At the r2SCAN meta-GGA level, a Ga atom (neighbours O at 1.83, 1.83, 1.84 and 1.89 Å; nearest metal Zn at 2.94 Å; 2.18 Å from the defect) at an O vacancy (charge +2; the missing O was bonded to 3 In and 1 Ga; nearest metals Ga at 2.2 Å, In at 2.2 Å, In at 2.3 Å, In at 2.6 Å and Ga at 3.4 Å) in amorphous InGaZnO4 (remark: not checked against measurements; a learned potential made the glass; without the cell's charged background, about 0.2 eV higher per unit of positive charge; with the core hole its sign may differ) shows an initial-state Ga 1s core-level binding energy shift relative to the Ga average in the defect-free film of 0.81 eV and an initial-state contribution to the Ga 1s binding energy shift, referenced to the same atom with no defect present of 0.49 eV.
At the harmonic transition-state theory on r2SCAN+rVV10//rev-vdW-DF2 level, the reaction TaBr* → Ta* + Br* on Al-terminated Al3Ta(110) (remark: the same calculation in rev-vdW-DF2 missed its lab check on barriers) shows a log₁₀ of the forward rate constant k_f (s⁻¹) at 200 °C of 0.2, a log₁₀ of the forward rate constant k_f (s⁻¹) at 300 °C of 2.4, a log₁₀ of the forward rate constant k_f (s⁻¹) at 400 °C of 3.9 and a lg(k_rev/s⁻¹) at 300 °C, site-normalised, unit coverages of 10.7.